Computed values

HfTi2Se2S4 (No. 8) | r2SCAN+D4 | theoretical density: 4.77 g/cm³ | ΔE vs. competing phases: 19 meV per atom
YCo2B2 (I4/mmm) | r2SCAN | theoretical density: 6.45 g/cm³ | ΔE vs. competing phases: -48 meV per atom | cohesive energy of the solid: 5.72 eV per atom | density of states at the Fermi level: 0.30 per eV per atom
Na3Br3(ClO2)2 (No. 12) | r2SCAN | theoretical density: 2.88 g/cm³ | ΔE vs. competing phases: 277 meV per atom | cohesive energy of the solid: 2.50 eV per atom
Hf4Nb3Pt (No. 229) | r2SCAN | theoretical density: 12.86 g/cm³ | cohesive energy of the solid: 6.50 eV per atom | density of states at the Fermi level: 1.43 per eV per atom
Ti2Os (Cmcm) | PBEsol | theoretical density: 10.59 g/cm³ | density of states at the Fermi level: 0.79 per eV per atom
LaCuSiH (No. 156) | r2SCAN+rVV10 | theoretical density: 5.89 g/cm³ | ΔE vs. competing phases: 83 meV per atom | cohesive energy of the solid: 4.47 eV per atom | density of states at the Fermi level: 0.51 per eV per atom
LiPt2Ga (No. 139) | r2SCAN | theoretical density: 14.26 g/cm³ | cohesive energy of the solid: 4.74 eV per atom | density of states at the Fermi level: 0.202 per eV per atom
CaScMg6B4 (No. 156) | r2SCAN | theoretical density: 2.26 g/cm³ | ΔE vs. competing phases: 90 meV per atom | cohesive energy of the solid: 3.68 eV per atom | density of states at the Fermi level: 0.37 per eV per atom
AgBiSbAs5P8 (No. 62) | LDA | theoretical density: 4.70 g/cm³
K2Hg5Se6 (No. 1) | r2SCAN+rVV10 | theoretical density: 7.00 g/cm³ | ΔE vs. competing phases: 40 meV per atom | cohesive energy of the solid: 2.20 eV per atom
NaCdF3 (No. 161) | r2SCAN | theoretical density: 4.50 g/cm³ | ΔE vs. competing phases: 20 meV per atom | cohesive energy of the solid: 3.61 eV per atom
Rb2Au2Cd (P4/mbm) | r2SCAN | theoretical density: 7.28 g/cm³ | ΔE vs. competing phases: 83 meV per atom | cohesive energy of the solid: 2.09 eV per atom | density of states at the Fermi level: 0.26 per eV per atom
SrAuAs (No. 194) | r2SCAN | theoretical density: 8.03 g/cm³ | ΔE vs. competing phases: -118 meV per atom | cohesive energy of the solid: 3.76 eV per atom | density of states at the Fermi level: 0.03 per eV per atom
Tl2CaS2 (No. 164) | r2SCAN | theoretical density: 5.97 g/cm³ | ΔE vs. competing phases: 4 meV per atom
Ca2MnZnSb2F2 (No. 49) | r2SCAN | theoretical density: 5.02 g/cm³ | ΔE vs. competing phases: 23 meV per atom | cohesive energy of the solid: 3.91 eV per atom
Zr5Ge3B (No. 193) | r2SCAN | theoretical density: 7.01 g/cm³ | ΔE vs. competing phases: 20 meV per atom | cohesive energy of the solid: 6.05 eV per atom | density of states at the Fermi level: 0.54 per eV per atom
CsSc3Bi2Te2 (No. 156) | PBEsol | theoretical density: 6.47 g/cm³ | density of states at the Fermi level: 0.19 per eV per atom
SrCa2Bi2 (P-3m1) | r2SCAN+rVV10 | theoretical density: 5.18 g/cm³ | ΔE vs. competing phases: -13 meV per atom | cohesive energy of the solid: 3.38 eV per atom
BaPdP (No. 187) | r2SCAN | theoretical density: 6.23 g/cm³ | ΔE vs. competing phases: 33 meV per atom | cohesive energy of the solid: 4.25 eV per atom | density of states at the Fermi level: 0.41 per eV per atom
KF3 (No. 127) | r2SCAN | theoretical density: 2.55 g/cm³ | ΔE vs. competing phases: 23 meV per atom | cohesive energy of the solid: 2.42 eV per atom
Tl2SnAs2S6 (No. 147) | rev-vdW-DF2 | theoretical density: 5.12 g/cm³ | ΔE vs. competing phases: -12 meV per atom [experimental value: density 5.24 g/cm³ (erniggliite, X-ray density)]
LaRu2Ge2 (I4/mmm) | r2SCAN | theoretical density: 8.58 g/cm³ | ΔE vs. competing phases: -128 meV per atom | density of states at the Fermi level: 0.38 per eV per atom
zinc cyanamide (ZnCN2) (No. 122) | r2SCAN+D4 | theoretical density: 3.40 g/cm³ | ΔE vs. competing phases: -126 meV per atom
ScTiH3 (R3m) | r2SCAN | theoretical density: 3.36 g/cm³ | cohesive energy of the solid: 3.69 eV per atom | density of states at the Fermi level: 0.35 per eV per atom